{"compound": "(010)-oriented Ba2AuN2 surface", "space_group": "#15", "system": "8.5-Å-thick slab", "method": "HSE06", "remark": "doubtful: this k-mesh is coarse for a metal", "ionization energy [eV]": 1.9}
{"compound": "TaCo3", "space_group": "#139", "system": "Nb dopant on a Ta site, substitution level 1/8", "method": "PBEsol", "substitution energy [eV]": 0.2}
{"compound": "In5Al3As4Sb4", "space_group": "#160", "system": "Te dopant on a Sb site (site 4 of 4), substitution level 1/12", "method": "AM05", "remark": "doubtful: it includes the strain energy of another functional's geometry", "substitution energy [eV]": 0.2}
{"compound": "Ca2IrSi", "space_group": "#160", "system": "neutral Ir vacancy defect, supercell size: 28 atoms", "method": "r²SCAN", "density of states within about 0.4 eV of the Fermi level [states/eV per atom]": 0.691}
{"compound": "In4PAs2Sb", "space_group": "#82", "system": "Si dopant on an As site (site 2 of 2), substitution level 1/8", "method": "MS-PBEl", "remark": "doubtful: it includes the strain energy of another functional's geometry", "substitution energy [eV]": 1.6}
{"compound": "(11-20)-oriented HfAuAl surface", "space_group": "#187", "system": "11.0-Å-thick slab", "method": "HSE06", "density of states within about 0.2 eV of the Fermi level [states/eV per atom]": 0.488}
{"compound": "EuSnF7", "space_group": "P21", "method": "r²SCAN", "net magnetic moment [μB/atom]": 0.7}
{"compound": "In4NP2As", "space_group": "#25", "system": "neutral H at an interstitial site, 32-atom cell, chemical potentials of the pure elements", "method": "r²SCAN", "formation energy [eV]": 0.5}
{"compound": "(10-10)-oriented NaRhS2 surface", "space_group": "#164", "system": "9.3-Å-thick slab", "method": "HSE06", "electron affinity [eV]": 4.3}
{"compound": "(010)-oriented NbPtGe surface", "space_group": "#11", "system": "5.8-Å-thick slab", "method": "HSE03", "density of states within about 0.2 eV of the Fermi level [states/eV per atom]": 0.663}
{"compound": "monoclinic barium orthotitanate", "system": "Rh dopant on a Ti site, substitution level 1/4", "method": "SCAN0", "calculated gap between filled and empty levels [eV]": 3.158, "net spin moment of the cell [μB]": 1, "largest spin moment on one atom [μB]": 0.591}
{"compound": "Ga4BNP4", "space_group": "Cm", "system": "(010) surface, 3.6 Å film", "method": "HSE06", "ionization energy [eV]": 6.0}